formula & system & functional & remark & ¹⁷O a_iso [MHz] & smallest-magnitude principal value of the ¹⁷O hyperfine tensor [MHz] & intermediate-magnitude ¹⁷O A-tensor principal component [MHz] & ¹⁷O hyperfine coupling A_zz (largest-magnitude principal value) [MHz] \\
\hline
a-Ga-Zn-O (cation ratio Ga:Zn = 5:1) & O atom (neighbours Ga at 1.82 Å (which has 4 O), Ga at 1.97 Å (6 O), Ga at 2.01 Å (4 O); 2.64 Å from the defect) at an O vacancy (charge +1; the missing O was bonded to 3 Ga; nearest metals Ga at 1.9 Å, Ga at 2.1 Å, Ga at 2.2 Å, Zn at 2.9 Å and Ga at 3.0 Å) & HSE06 on r²SCAN geometries & not checked against measurements; a learned potential made the glass; it may ionize in a larger cell; this form is never the stable one in HSE06 & -94.0 & -85.0 & -85.0 & -112 \\
low-density amorphous InGaZnO4 (4.75 g/cm³) & O atom (neighbours Ga at 1.89 Å (which has 4 O), In at 2.10 Å (4 O), In at 2.14 Å (3 O); 2.63 Å from the defect) at an O vacancy holding one H (charge 0; as H on metal; the missing O was bonded to 2 In and 1 Ga; nearest metals Ga at 1.6 Å, In at 2.3 Å, In at 3.2 Å, Ga at 3.3 Å and In at 3.6 Å) & r2SCAN & not checked against measurements; a learned potential made the glass; this form is never the stable one in HSE06 & -109 & -97.0 & -98.0 & -132 \\
a-In-Ga-O (cation ratio In:Ga = 1:5) & O atom (neighbours Ga at 1.90 Å (which has 5 O), Ga at 1.91 Å (4 O), Ga at 1.92 Å (3 O); 3.11 Å from the defect) at an O vacancy (charge +1; the missing O was bonded to 3 Ga; nearest metals Ga at 1.7 Å, Ga at 2.7 Å, Ga at 2.7 Å, Ga at 3.2 Å and Ga at 3.3 Å) & HSE06 on r²SCAN geometries & not checked against measurements; a learned potential made the glass; this form is never the stable one in HSE06 & -58.8 & -49.7 & -50.0 & -76.7 \\
amorphous InGaZnO_x (In/Ga/Zn molar ratio 1/3/6) & O atom (neighbours Ga at 1.87 Å (which has 5 O), Zn at 1.94 Å (4 O), Zn at 2.02 Å (5 O), Zn at 2.33 Å (5 O); 2.52 Å from the defect) at interstitial H (charge 0; as H on metal; nearest metals Zn at 1.8 Å, Zn at 1.8 Å, Zn at 2.1 Å, Zn at 2.4 Å and Ga at 3.0 Å) & HSE06 on r²SCAN geometries & a learned potential made the glass; the structure isn't a minimum in HSE06; this form is never the stable one in HSE06 & -14.4 & 3.6 & 3.7 & -50.4 \\
amorphous In-Ga-Zn oxide (In:Ga:Zn = 1:2:1) & O atom (neighbours Ga at 1.80 Å (which has 3 O), In at 2.15 Å (5 O), In at 2.25 Å (6 O); 2.72 Å from the defect) at an O vacancy holding one H (charge 0; as H on metal; the missing O was bonded to 1 In, 1 Ga and 1 Zn; nearest metals In at 2.0 Å, Zn at 2.1 Å, Ga at 2.5 Å, Ga at 3.2 Å and Zn at 3.5 Å) & r2SCAN & not checked against measurements; a learned potential made the glass; this form is never the stable one in HSE06 & -46.5 & -30.5 & -31.0 & -78.1 \\
amorphous In-Ga-Zn oxide (In:Ga:Zn = 2:1:3) & O atom (neighbours Zn at 1.97 Å (which has 4 O), In at 2.05 Å (4 O), In at 2.06 Å (5 O); 2.92 Å from the defect) at an O vacancy holding one H (charge 0; as H on metal; the missing O was bonded to 2 In and 1 Zn; nearest metals Zn at 1.8 Å, In at 2.1 Å, In at 2.3 Å, In at 3.4 Å and Zn at 3.4 Å) & r2SCAN & not checked against measurements; a learned potential made the glass; it may ionize in a larger cell; this form is never the stable one in HSE06 & -35.0 & -22.4 & -23.0 & -59.7 \\
amorphous InGaZnO_x (In/Ga/Zn molar ratio 1/1/2) & O atom (neighbours Zn at 1.96 Å (which has 4 O), Zn at 1.97 Å (4 O), Zn at 2.00 Å (5 O), Zn at 2.03 Å (5 O); 2.54 Å from the defect) at interstitial H (charge 0; as H on metal; nearest metals Zn at 1.8 Å, Zn at 2.4 Å, Zn at 2.4 Å, Zn at 2.7 Å and Zn at 3.1 Å) & LAK on r²SCAN geometries & a learned potential made the glass; this form is never the stable one in HSE06 & -33.0 & -19.5 & -19.8 & -59.8 \\
a-In-Zn-O (cation ratio In:Zn = 1:5) & O atom (neighbours Zn at 1.89 Å (which has 4 O), Zn at 2.03 Å (4 O), Zn at 2.10 Å (5 O), Zn at 2.10 Å (4 O); 2.77 Å from the defect) at interstitial H (charge 0; as H on metal; nearest metals Zn at 1.7 Å, Zn at 1.7 Å, Zn at 2.5 Å, Zn at 2.9 Å and Zn at 3.0 Å) & HSE06 on r²SCAN geometries & a learned potential made the glass; the structure isn't a minimum in HSE06; this form is never the stable one in HSE06 & -21.6 & 6.7 & 7.1 & -78.7 \\